Q: What does r2SCAN+rVV10 give for rutile-type TiO₂ with 2 substitutional Al on the Ti sublattice and 1 vacancy on the O sublattice per 8-formula-unit cell (lowest-energy config. found, (101) film, ε_biaxial = -2%, SG P1) (remark: not checked against measurements)?
A: The ⟨Al–X⟩ bond length is 1.859 Å, the minimum bond length around Al is 1.781 Å, the effective coordination number (ECN) of aluminum is 5.5, the maximum atomic displacement of Al relative to its ideal position is 0.29 Å, the ⟨Ti–X⟩ bond length is 1.917 Å and the minimum bond length around Ti is 1.747 Å.

Q: What does r2SCAN+rVV10 give for the 180° domain wall on (10-10) in wurtzite AlN (the zigzag inversion boundary IDB*, at +2% biaxial strain across the polar axis)?
A: The mean Al bond length in the bulk-like region of a domain is 1.908 Å, the mean Al bond length at the domain wall is 1.904 Å and the average bond distance around Al in the transition state of domain-wall migration is 1.919 Å.